Calculated properties

Compound & Symmetry & Case & Functional & Remark & Result \\
\hline
slab model of the antipolar orthorhombic Pbca HfO$_2$ (100) surface (free-standing, 6 cation layers) & - & indices referred to a 10.0 × 5.2 × 5.0 Å cell, in-plane lattice parameters optimized, as-cut areas used, clean surfaces & r2SCAN+rVV10 & the same calculation in HSE06 missed its lab check; the k-mesh can miss a band edge & ionisation energy (from the bulk band edge, mean of both faces) 8.07 eV \\
bare CoSi2(111), ending in a Si-Co-Si trilayer & - & C atom (bonded to 3 H and C; one of 2 alike) of intact adsorbed HNEt2, coverage 0.91 per nm² & r2SCAN+rVV10 & - & bond length C-H 1.09 Å; bond length C-C 1.51 Å; height above the adsorbate-free surface's top heavy atom 3.3 Å \\
bare Ru(0001) slab & - & tetrakis(dimethylamido)hafnium adsorbed on a full inhibitor layer of N,N-dimethylaniline (bound by PhNMe2 → C8H10N* + ½ H2; 1.9 per nm²), less one molecule per cell,, supercell area of 1.57 nm² & transition-state theory on rev-vdW-DF2//r2SCAN+rVV10 & not checked against measurements; with estimated vibrations & Arrhenius activation energy of molecular desorption (250 °C) 1.94 eV; log10 of the rate constant of molecular desorption in s⁻¹ (150 °C) 0.5; log10 of the rate constant of molecular desorption in s⁻¹ (250 °C) 4.9; log10 of the rate constant of molecular desorption in s⁻¹ (350 °C) 7.9 \\
ZrO$_2$ in the polar orthorhombic Pca2_1 structure with Al replacing 3.12% and Y replacing 3.12% of the cations, charge-balanced by vacancies on 1.56% of the O sites & - & zero external stress, single Zr$_{30}$AlYO$_{63}$ SQS cell, concerted ferroelectric switching by O migration across the cation layers via Pbcm & LDA & the same calculation in r2SCAN+rVV10 missed its lab check; real films switch at far lower fields & intrinsic coercive field from the path's steepest slope (forward) 12.9 MV/cm; intrinsic coercive field from the path's steepest slope (backward) 12.9 MV/cm \\
ZnInGaO4 & R3m & Au on In's site, ordered model, charge +2, no free-carrier scattering, 1e20 defects/cm³, averaged over directions & PBEsol (partly with r2SCAN force constants) + T-matrix and Boltzmann transport & the same calculation in r2SCAN missed its lab check on dopants that give free carriers; the defect's scattering is probably a little low; the change in the bonds probably reaches beyond the atoms calculated; the real, disordered material conducts heat much less well; probably a little high, from the phonon mesh & reduction of the lattice thermal conductivity at 300 K 16 %; added thermal resistivity at 300 K 7.9 m K/kW \\
diamond cubic Si & Fd-3m & Ge on Si's site next to Te on Si's site, charge +2, atom: Si with 3 Si at 2.34 to 2.35 Å and 1 Te at 2.62 Å, 2.6 Å from the defect & r2SCAN ΔSCF & such values missed their lab check; one k-point can split like atoms by about 0.3 eV; the frozen core may make Si's shifts 10 to 20% too large & core-level Si 2p binding-energy shift (relative to the perfect crystal) 1.26 eV; initial-state part of the Si 2p shift (relative to the perfect crystal) 1.31 eV; final-state (screening) part of the Si 2p shift (relative to the perfect crystal) -0.05 eV \\
*SiBr$_2$CH$_3$ → *CH$_3$ + *SiBr$_2$ on the Si-terminated (110) facet of Mo$_3$Si & - & - & rev-vdW-DF2 & this method missed its lab check & activation barrier from the adsorbed reactant 1.26 eV \\
sp²-bonded amorphous BN & - & one Xe atom, in a ring of 8 B and 8 N atoms at the bottleneck of a single cell, with a closest contact of 2.63 Å (Xe–B), centered 2.44 Å from the nearest atom in the unperturbed amorphous structure & PBE0-D3(BJ) on r2SCAN+rVV10 geometries & not checked against measurements; the glass is a bond-switching model & barrier to permeation (highest point of the easiest path through the glass, relative to the free gas) 3.20 eV; barrier to diffusion (highest point of the easiest path through the glass, relative to the lowest site) 2.91 eV \\
Nb-substituted R3m InGaZnO$_4$ (Ga-site fraction 6.25%, dopant density 7.7×10²⁰ cm⁻³) & - & non-SOC calculation, crystal with distinct Ga and Zn layers, ordered array of charge-neutral dopants, local symmetry C$_s$, undoped lattice constants from r2SCAN & TASK on r2SCAN geometries & not checked against measurements; another form is close in energy, and other methods may prefer it & dopant scattering potential for electrons (rms matrix element times cell volume, between states 0.60 Å⁻¹ apart and 1.09 eV from the band edge) 51 eV Å³ \\
gas-phase oxidative addition Pt(CH3)2(cod) + H2O → PtH(CH3)2(cod)(OH) & - & cod: 1,5-cyclooctadiene & ωB97X-D3(BJ) & the path may end in a higher isomer of the product & O-H distance (broken bond, in the product) 3.65 Å; O-H Mayer bond order (broken bond, in the product) 0.07; Pt-O distance (new bond in the product) 2.10 Å; Pt-O Mayer bond order (new bond in the product) 0.71; Pt-H distance (new bond in the product) 1.57 Å; Pt-H Mayer bond order (new bond in the product) 0.84 \\
gaseous Ir(O)H2 & - & name: dihydridooxoiridium & B2GP-PLYP-D3(BJ)//ωB97X-D3(BJ) & not checked against measurements & vertical ionization energy 9.75 eV; adiabatic ionization energy 9.17 eV; vertical electron affinity 1.96 eV; adiabatic electron affinity 2.18 eV; anion vertical detachment energy 2.36 eV \\
Al$_2$SiO$_5$-covered GaN(0001) & - & O atom (bonded to 1 Al at 1.72 Å and 1 Ga at 1.83 Å with an angle of 127°; 1.0 Å into the amorphous Al2SiO5 from the interface at the Ga face (0001) of GaN) in a stack & r2SCAN ΔSCF on HSE06 geometries & atoms' shifts narrowly missed their lab check; one small model of the interface & core-level O 1s binding-energy shift (relative to the mean line inside the amorphous Al2SiO5) -1.84 eV \\
the reaction OOH* → O2* + H* on Rh(111) & - & - & harmonic transition-state theory on rev-vdW-DF2 & this method missed its lab check on barriers; the barrier may be far too high, as the path may not begin at the reactant's lowest pose; only an estimate, as no saddle converged & log10 of the backward rate constant in s⁻¹ (300 °C, per site at unit coverages) 6.5 \\
gas-phase DI channel e⁻ + InH$_2$(NH$_3$) → 2e⁻ + InH(NH$_3$)⁺ + H & - & - & PBE0-D3(BJ)//ωB97X-D3(BJ) & not checked against measurements & thermochemical threshold energy at 0 K 8.46 eV \\
clean GaN(10-10) under −3.0% biaxial strain & - & reaction NH3(g) → NH2* + H* (dissociative adsorption; NH2 goes to the Ga atom and H to the N atom) at two bonded surface atoms (bare Ga and bare N), surface supercell of 1.24 nm² & HSE06-D3(BJ)//r2SCAN+rVV10 & r2SCAN+rVV10 missed its lab check on barriers & activation barrier (from the adsorbed state) 0.92 eV; transition-state energy (relative to the separated reactants) -0.82 eV; reverse barrier 1.69 eV \\
disordered RuO$_2$ layer on Ru(0001), with 3.8 OH per nm² (a model of ruthenium's native oxide) & - & reaction O-H* + HfCl4 → O-HfCl3* + HCl at a full inhibitor layer of acetic acid (bound by AcOH + OH* → C2H3O2* + H2O; 3.8 per nm²), less one molecule per cell,, in-plane cell area 1.57 nm², pressure of the gas 10 Pa & transition-state theory on rev-vdW-DF2//r2SCAN+rVV10 & not checked against measurements; from a constrained structure, not a true saddle; its electronic state is in doubt; one patch of a glass that a learned potential made; the reference layer relaxed to a lower form; the true top may be higher; with estimated vibrations & Arrhenius activation energy of the reaction from the adsorbed state (250 °C) 0.49 eV; log10 of the rate constant of the reaction from the adsorbed state in s⁻¹ (250 °C) 8.4; log10 of the reaction probability per collision (250 °C) 0.0 \\
H-covered 4H-SiC(000-1) & - & neutral Ge atom on Si's site, 0.98 nm² cell & r2SCAN+rVV10 & this method missed its lab check & segregation energy from the sixth atomic layer to the second atomic layer (negative if favourable) -0.02 eV; segregation energy from the sixth atomic layer to the fourth atomic layer (negative if favourable) 0.03 eV \\
amorphous In-Ga-Zn oxide (In:Ga:Zn = 3:1:1) & - & O atom (bonded to 4 In; 3.42 Å from the defect) at an O vacancy holding two H (charge +2; as one H on metal and a hydroxyl; the missing O was bonded to 3 In; nearest metals In at 1.8 Å, In at 2.5 Å, In at 2.7 Å, Zn at 3.3 Å and In at 3.5 Å) & LAK on r2SCAN geometries & such values missed their lab check; a learned potential made the glass & quadrupole coupling C_Q of ¹⁷O -2.45 MHz \\
clean NiAl(110) surface & - & surface Al atom (bonded to 6 Ni and 4 Al, and to B of the adsorbate; level with the adsorbate-free surface's top heavy atom; one of 2 alike) beside reacted B2H6 (split into B2H5 (on Al and Ni) and H (on Ni)), at a coverage of 1.08/nm² & r2SCAN ΔSCF on r2SCAN+rVV10 geometries & its lab check passed, but had no case like this; its calibration, in a metal, may not carry over; other products may be lower & core-level Al 2p3/2 binding energy (from the Fermi level, calibrated to one measured line) 72.69 eV \\
NbN & P-6m2 & interstitial H, most stable site, H next to 3 Nb and 6 N & r²SCAN & - & Bader charge of H -0.43 e; Bader volume of H 3.3 Å³ \\
interstitial H in amorphous In-Ga-Zn oxide (In:Ga:Zn = 2:1:2) & - & 161-atom sample no. 4 & HSE06 (relaxed in HSE06) & a learned potential made the glass; the activation energy is too high, to judge by measurements; corrected for the glass's own relaxation & long-range migration barrier from the deepest site (charge +1) 1.30 eV \\
amorphous Si$_3$N$_4$ with 4.3 NH$_2$ and 4.3 NH per 100 Å² of surface & - & reaction [C5H7O2]* + Mo(MeCp)(CO)2(NO) → [C5H7O2]Mo(MeCp)(CO)(NO)* + CO (Mo(MeCp)(CO)2(NO) = dicarbonyl(methylcyclopentadienyl)(nitrosyl)molybdenum) at a full inhibitor layer of acetylacetone (enol) (bound by Hacac + NH2* → C5H7O2* + NH3; 3.4 per nm²), supercell area of 1.16 nm² & optB88-vdW//r2SCAN+rVV10 & not checked against measurements; its edge-sharing tetrahedra may be unusually reactive; one patch of a glass that a learned potential made; the slab has a lower form & reaction energy (from the separated reactants to the adsorbed products) 0.25 eV; reaction energy (from the separated reactants to the separated products) 0.45 eV \\
orthorhombic nickel monosilicide & Pnma & Pd dopant on a Ni site & PBEsol & not checked against measurements & change in formation energy at a hydrostatic volume change of -1.5% 106 meV; change in formation energy at a hydrostatic volume change of +1.5% -101 meV; change in formation energy at -2% biaxial strain in the (001) plane 140 meV; change in formation energy at +2% biaxial strain in the (001) plane -124 meV; change in formation energy at -1% strain under uniaxial stress along [100] 30 meV; change in formation energy at +1% strain under uniaxial stress along [100] -29 meV \\
an O vacancy near the interface of amorphous SiO2 on amorphous InGaZnO4 (model 2) & - & 5.4 Å into the amorphous SiO2 from interface 1, total charge 0, reaction: Si-Si + a free H atom → Si• + H-Si, or a bridge of H & r2SCAN+rVV10 & one path at one site in one model; a doubtful saddle; no saddle lies above both ends; not checked against measurements & energy of the transition state relative to the neutral site alone and a free H atom -0.05 eV \\